Simulation summary

Formula & Symmetry & System & Method & Remark & Cell volume per atom [A^3/atom] \\
\hline
tetragonal Bi1 In4 Sb2 Se1 & I$\bar{4}$2m, tetragonal & biaxially strained by +2% in the (100) plane & BEEF-vdW & - & 38.9 \\
cubic Mg1 Mo2 Se4 & Fd$\bar{3}$m, cubic & - & HISS & not the ground state & 23.7 \\